First-principles data

We ran transition-state theory on optB88-vdW//r²SCAN+rVV10 on methoxo(methyl)bis(methylcyclopentadienyl)hafnium adsorbed on α-cristobalite SiO2(101) with 4.9 single silanols per nm² (1.63 nm² cell) (remark: not checked against measurements) and found that its Arrhenius parameter Ea of molecular desorption at 250 °C is 1.21 eV, its log10 of the rate coefficient for molecular desorption in s⁻¹ at 150 °C is 5.1, its log10 of the rate coefficient for molecular desorption in s⁻¹ at 250 °C is 7.9, its log10 of the rate coefficient for molecular desorption in s⁻¹ at 350 °C is 9.8 and its log10 of the rate coefficient for molecular desorption in s⁻¹ at 450 °C is 11.1.
We ran transition-state theory on optB88-vdW//r²SCAN+rVV10 on HfCl4 adsorbed on a full inhibitor layer of 1,2-ethanedithiol (bound by ethanedithiol → C2H5S2* + ½ H2; 3.2 per nm²), less one molecule per cell, on bare Ru(0001) (1.57 nm² cell) (remark: not checked against measurements; with estimated vibrations) and found that its Arrhenius parameter Ea of molecular desorption at 250 °C is 2.49 eV, its log10 of the rate coefficient for molecular desorption in s⁻¹ at 150 °C is -12.1, its log10 of the rate coefficient for molecular desorption in s⁻¹ at 250 °C is -6.4 and its log10 of the rate coefficient for molecular desorption in s⁻¹ at 350 °C is -2.5.
When (tert-butylimido)tris(dimethylamido)tantalum adsorbed on a full inhibitor layer of aniline (bound by aniline → C6H6N* + ½ H2; 2.7 per nm²) on clean W(110) (in-plane cell area 1.48 nm²) is calculated with transition-state theory on r²SCAN+rVV10 (remark: not checked against measurements; with estimated vibrations), the Arrhenius parameter Ea of molecular desorption at 250 °C is 0.91 eV, the log10 of the attempt frequency for molecular desorption in s⁻¹ at 250 °C is 19.8, the log10 of the rate coefficient for molecular desorption in s⁻¹ at 150 °C is 8.9, the log10 of the rate coefficient for molecular desorption in s⁻¹ at 250 °C is 11.0 and the log10 of the rate coefficient for molecular desorption in s⁻¹ at 350 °C is 12.4.
When dicarbonyl(cyclopentadienyl)cobalt adsorbed on a full inhibitor layer of aniline (bound by aniline → C6H6N* + ½ H2; 2.0 per nm²), less one molecule per cell, on clean Co(0001) (in-plane cell area 1.47 nm²) is calculated with transition-state theory on optB88-vdW//r²SCAN+rVV10 (remark: not checked against measurements; with estimated vibrations), the Arrhenius parameter Ea of molecular desorption at 250 °C is 2.69 eV, the log10 of the rate coefficient for molecular desorption in s⁻¹ at 150 °C is -13.5, the log10 of the rate coefficient for molecular desorption in s⁻¹ at 250 °C is -7.3 and the log10 of the rate coefficient for molecular desorption in s⁻¹ at 350 °C is -3.1.